First-principles data

| compound | space group | case | theory | remark | result |
|---|---|---|---|---|---|
| bare Ir(111) | - | surface Ir atom (bonded to 9 Ir, and to C of the adsorbate; 0.2 Å above the adsorbate-free surface's top heavy atom) beside reacted Co(CO)3(NO) (split into C2CoNO3 (on Ir) and CO (on Ir)), coverage 0.98 per nm² | r2SCAN on r2SCAN+rVV10 geometries | other products may be lower | Bader charge of Ir (ground state) 0.09 e; Bader charge of Ir (with the core hole, counting its charge) -0.07 e |
| amorphous In-Zn oxide (In:Zn = 2:1) | - | O atom (bonded to 4 In; 2.59 Å from the defect) at interstitial H (charge -1; as H on metal; nearest metals In at 1.8 Å, In at 1.8 Å, In at 3.2 Å, In at 3.5 Å and In at 3.6 Å) | HSE06 on r2SCAN geometries | such values missed their lab check; a learned potential made the glass; usually not the lowest form at this charge; includes a lasting rearrangement of the glass | quadrupole coupling C_Q of ¹⁷O -1.43 MHz |
| a-HfO2 on a-SiO2 | - | O atom (bonded to 1 H at 1.01 Å, 1 Si at 1.65 Å and 1 Hf at 2.24 Å; bonded to the added H; 0.2 Å into the amorphous HfO2 from the interface) at interstitial H (charge +1; 0.1 Å into the amorphous SiO2 from the interface) in a stack | PBEsol ΔSCF on HSE06 geometries | atoms' shifts narrowly missed their lab check; one small model of the interface | core-level O 1s binding-energy shift (relative to the mean line inside the amorphous HfO2 without the defect) 2.47 eV; initial-state part of the O 1s shift (relative to the mean line inside the amorphous HfO2 without the defect) 1.24 eV; final-state (screening) part of the O 1s shift (relative to the mean line inside the amorphous HfO2 without the defect) 1.23 eV |
| bare Rh(111) slab | - | surface Rh atom (bonded to 9 Rh, and to Cl of the adsorbate; level with the adsorbate-free surface's top heavy atom; one of 4 alike) beside the adsorbed product of the step TaCl5 → TaCl4* + Cl*, adsorbed at a surface density of 1.01 × 10¹⁴ per cm² | r2SCAN+rVV10 | the product may have lower forms | shortest bond length Rh-Rh 2.61 Å; longest bond length Rh-Rh 2.74 Å; bond length Rh-Cl (to the adsorbate) 2.43 Å |
| SrF2(111) | - | reaction Sr(CO)* + CO(g) → Sr(CO)2* at a top Sr atom (originally bonded to 7 F), 1.29 nm² cell | HSE06-D3(BJ)//r2SCAN+rVV10 | not checked against measurements; a state may be metastable | reaction energy of the ligand's uptake 1.66 eV |
| orthorhombic yttrium(III) fluoride | - | C interstitial | hybrid DFT (HSE06) | a lower state may be missing; the host's gap may be too narrow; the guest may have taken a host atom's site; this method missed its lab check | transition level above valence band (-3/-4) 7.77 eV; transition level below conduction band (-3/-4) 2.46 eV |
| amorphous Ga-Zn oxide (Ga:Zn = 1:1) | - | O atom (bonded to 2 Ga and 1 Zn; 2.73 Å from the defect) at an O vacancy holding one H (charge -1; as H on metal; the missing O was bonded to 2 Ga and 1 Zn; nearest metals Ga at 1.8 Å, Ga at 1.8 Å, Zn at 2.4 Å, Zn at 3.0 Å and Zn at 3.3 Å) | HSE06 on r2SCAN geometries | such values missed their lab check; a learned potential made the glass; metals trap two of the electrons | quadrupole coupling C_Q of ¹⁷O 4.92 MHz |
| w-aluminium nitride | - | Be-on-Al substitution neighboring a Zn-on-Al substitution, charge +1, spin 3/2, about Cs symmetry, nucleus: Zn with 4 N at 1.91 to 2.17 Å, part of the defect, 5.13 Å from the atom with the most spin | PBEsol on HSE06 geometries | a lower, rearranged state exists; a state with opposed spins is lower; the ground state is unsure; not a gapped ground state in this method | quadrupole coupling eQVzz/h of ⁶⁷Zn -37.1 MHz; net spin on the atom (in its Voronoi cell) 0.122 electrons |
| amorphous InGaZnO4 (a-InGaZnO4) | - | In atom (bonded to 5 O; 3.25 Å from the defect) at an O vacancy holding one H (charge -1; as H on metal; the missing O was bonded to 1 Ga and 3 Zn; nearest metals Zn at 1.6 Å, Zn at 1.8 Å, Ga at 1.9 Å, Zn at 2.0 Å and In at 3.4 Å) | DFT (r2SCAN) | not checked against measurements; a learned potential made the glass; metals trap two of the electrons, and in HSE06 such forms are almost never as stable as charge +1; without the cell's charged background, about 0.2 eV higher per unit of positive charge; with the core hole its sign may differ | initial-state In 1s binding-energy shift (relative to its element's mean in the defect-free film) 0.31 eV; initial-state In 1s binding-energy shift (relative to the same atom without the defect) 0.04 eV |
| amorphous multicomponent oxide with In, Ga and Zn cations in a mole ratio of 3:2:1 | - | O atom (of a hydroxyl; neighbours Ga at 1.82 Å (which has 4 O), In at 2.20 Å (4 O); H at 0.979 Å; 0.98 Å from the defect) at interstitial H (charge -1; as a hydroxyl; nearest metals Ga at 2.4 Å, In at 2.8 Å, In at 3.0 Å, In at 3.2 Å and Ga at 3.2 Å) | LAK on r2SCAN geometries | such values missed their lab check; a learned potential made the glass; it may ionize in a larger cell; metals trap two of the electrons, and in HSE06 such forms are almost never as stable as charge +1; includes a lasting rearrangement of the glass; the sign means little, as η is near 1 | quadrupole coupling C_Q of ¹⁷O -6.84 MHz; field-gradient asymmetry η 0.97 |
| boron nitride | F-43m | Mg-on-B substitution, M_tot = 1 μ_B at q = 0, M_tot = 0 μ_B at q = -1 | DD-r2SCAN | from an extrapolated curve; such values missed their lab check | relaxation energy (charge 0, from the geometry of charge -1) 0.42 eV; Huang Rhys factor (charge 0, from the geometry of charge -1) 3.7 |
| gaseous TeMe(OSiMe3) | - | name: methyl(trimethylsiloxo)tellurium | ωB97M-V//ωB97X-D3(BJ) | not checked against measurements | vertical ionization energy 7.85 eV; adiabatic ionization energy 7.50 eV; adiabatic electron affinity 0.86 eV; anion vertical detachment energy 2.21 eV |
| the reaction Al(N(CH3)2)3Cl* → Al(N(CH3)2)2Cl* + N(CH3)2* on Al-terminated D023-ZrAl3(110) | - | - | r2SCAN+rVV10//rev-vdW-DF2 | the same calculation in rev-vdW-DF2 missed its lab check | activation barrier from the adsorbed reactant 0.41 eV |
| homogeneous gas reaction WO2Cl2 + H2S → WO(OH)(SH)Cl2 (addition route) | - | - | ωB97X-D3(BJ) | - | H-S distance (broken bond, in the product) 2.81 Å; H-S Mayer bond order (broken bond, in the product) 0.00; W-S distance (new bond in the product) 2.38 Å; W-S Mayer bond order (new bond in the product) 1.11; H-O distance (new bond in the product) 0.97 Å; H-O Mayer bond order (new bond in the product) 0.93 |
| SiH3Cl* dissociation into SiH2Cl* and H* on Si-terminated Mo3Si(110) with 17.0 preadsorbed O atoms per nm² | - | 1.35 nm² surface supercell | harmonic transition-state theory on r2SCAN+rVV10//rev-vdW-DF2 | the same calculation in rev-vdW-DF2 missed its lab check on clean surfaces' barriers; the layer has a lower arrangement that the search missed; the surface itself rearranges; counts from the reactant's rearranged layer; the top may be too high, as its layer is in a higher form than the reactant's; the search may have missed a lower arrangement of the layer; may include a further rebuilding of the surface; only an estimate, as no saddle converged | log10 of the reaction probability per collision from the gas (300 °C, if the layer doesn't block it) -41.9 |
| uncharged aqueous species [Co(C4H3O6)(H2O)3] | - | octahedral, singlet, ligand bound by 1 alcohol O and 2 carboxyl O, protonated at alcohol O; ligand, in any protonation state: L-tartrate | B3LYP-D4/C-PCM with no outer waters | - | bond length from Co to the ligand's alcohol O 1.836 Å; bond length from Co to the ligand's carboxyl O 1.883 Å; shortest bond length from Co to water 1.965 Å; longest bond length from Co to water 1.996 Å |